Calculated properties

crystal; system; functional; remark; initial-state O 1s binding-energy shift (relative to its element's mean in the defect-free film) [eV]; initial-state O 1s binding-energy shift (relative to the same atom without the defect) [eV]
reduced-density amorphous InGaZnO4 (ρ = 4.75 g cm⁻³); "O atom (bonded to 2 In and 1 Ga; 2.86 Å from the defect) at an O vacancy holding one H (charge -1; as H on metal; the missing O was bonded to 2 In and 1 Ga; nearest metals Ga at 1.9 Å, In at 2.0 Å, In at 3.1 Å, Zn at 3.1 Å and In at 3.8 Å)"; r²SCAN; "not checked against measurements; a learned potential made the glass; it may ionize in a larger cell; metals trap two of the electrons, and in HSE06 such forms are almost never as stable as charge +1; without the cell's charged background, about 0.2 eV higher per unit of positive charge; with the core hole its sign may differ"; 0.24; 0.06